Compound, Case, Method, Internuclear distance of the scissile In–O bond to the leaving group [Å], Modulus of the imaginary frequency ω_i [cm-1]
third transition structure of aqueous HF2⁻ cleaving the In-O bond of In(OH)2(H2O)-OIn(OH)2(H2O) (In2O3 cluster model) with NH4⁺ present, "3 further explicit waters, etchant at 1 mol/L, its parts already together, a path on which the metal first binds the new group; at this point: In-O breaks", B3LYP-D4/C-PCM, 2.974, 104
the second transition state in the aqueous cleavage of the In-O bond of InCl2(H2O)-OIn(OH)2(H2O) (a cluster model of In2O3) by H2O2 (keeping its O-O bond), "3 further explicit waters, etchant at 1 mol/L, a path on which the metal first binds the new group; at this point: H transfer", B3LYP-D4/C-PCM, 2.175, 365